{"formula": "Li3PbPd4", "sg": "I4/mmm", "xc": "phonons alone in r2SCAN, at 300 K", "electron MFP at 300 K from r²SCAN [nm]": 22.8}